Simulation summary

When CeInOSe2 in P4/nmm is calculated with r2SCAN, the Bader volume averaged over Ce sites is 18.3 Å3, the Bader volume averaged over In sites is 17.8 Å3, the Bader volume averaged over O sites is 12.2 Å3 and the Bader volume averaged over Se sites is 30.8 Å3.
We ran r2SCAN+rVV10 on AuCs2O2 in I4/mmm, tetragonal and found that its Bader volume averaged over Cs sites is 34.8 Å3, its Bader volume averaged over Au sites is 30.6 Å3 and its Bader volume averaged over O sites is 16.5 Å3.
We ran r2SCAN on Sn3FeCu2S8 in R-3m, rhombohedral and found that its Bader volume averaged over Cu sites is 14.6 Å3, its Bader volume averaged over Fe sites is 10.8 Å3, its Bader volume averaged over Sn sites is 14.8 Å3 and its Bader volume averaged over S sites is 24.5 Å3.
When Pt9Pd2Co in P4/mmm, tetragonal is calculated with r2SCAN, the Bader volume averaged over Co sites is 9.6 Å3, the Bader volume averaged over Pd sites is 13.5 Å3 and the Bader volume averaged over Pt sites is 15.9 Å3.